[PBEsol] Y2Pt2Pd4B in I4/mmm, neutral Pd vacancy, 36-atom cell: mean density of states in a window of roughly ±0.4 eV centred on EF = 0.345 states/eV per atom
[PBEsol] Y₃RhSi₃ (yttrium rhodium silicide) in P1̄, neutral native Y interstitial (Yᵢ), 28-atom cell: mean density of states in a window of roughly ±0.4 eV centred on EF = 0.536 states/eV per atom
[HISS] Mn3Fe, (0001) film, about 12 Å thick ({0001} on the underlying hexagonal axes): E_vac − EF = 5.12 eV
[r2SCAN] Mg2Si2P3As in C2, Sb substituting for P (site 2 of 2), 1 in 12: computed largest gap near EF = 1.450 eV, computed ε(lowest unoccupied) − ε(highest occupied) = 1.450 eV
[HSE06] cadmium cyanamide in R3̄m, Hf substitutional on Cd (Hf_Cd), 1 in 8: computed largest gap near EF = 3.107 eV, computed ε(lowest unoccupied) − ε(highest occupied) = 0.000 eV
[N12] MgLaIrSi₂ (magnesium lanthanum iridium silicide) in I4̄m2: average volume per atom = 17.8 Å³ per atom
[PET-MAD-S 1.6 (machine-learned potential)] intermetallic Ti₂Pt in I4/mmm: bulk elastic modulus = 144 GPa
[r2SCAN+rVV10] Li₂ReBr₆ (lithium rhenium bromide) in P3̄1m, 2D sheet, 2 layers (remark: not the ground state): maximum local spin moment = 2.204 μ_B
[PBEsol] intermetallic MnPd₄Zn₃ in Pmmm: mean density of states in a window of roughly ±0.4 eV centred on EF = 0.280 states/eV per atom, spin polarisation near the Fermi level = -20.55 %, Voigt–Reuss–Hill shear modulus = 61.43 GPa, E_VRH = 163.9 GPa, maximum local spin moment = 3.955 μ_B, Poisson's ratio (Hill) = 0.334
[r2SCAN] intermetallic Ru₃PtGa₄(101̄0) slab in R3̄m, 3.7 Å film: E_surf = 1.95 J/m2
[HSE06] Ti₂HgBr₄ (titanium mercury bromide) in C2/m: computed energy band gap = 0.78 eV
[r2SCAN] Ga₂AlN₂P in Imm2, neutral P on the N site (P_N), 30-atom cell, from the pure elements: defect formation enthalpy ΔHf = 1.26 eV
[r2SCAN] SrHOCl(112̄0) slab in P6₃mc, 8.2 Å film: computed energy band gap = 4.93 eV
[r2SCAN+rVV10] In₂CuMnS₄ (indium copper manganese sulfide) in I4̄2m: mean density of states in a window of roughly ±0.4 eV centred on EF = 0.343 states/eV per atom, spin polarisation near the Fermi level = -45.25 %, maximum local spin moment = 4.165 μ_B
[AM05] LaSb₅O₁₂ in R3̄m, Pb substitutional on Sb (Pb_Sb) (6-fold site), 1 in 10: net μ_spin per cell = 0.964 μ_B, maximum local spin moment = 0.074 μ_B
[PET-OMat-S (machine-learned potential)] intermetallic Hf₅Fe₄Cu in P4/mmm: bulk elastic modulus = 152 GPa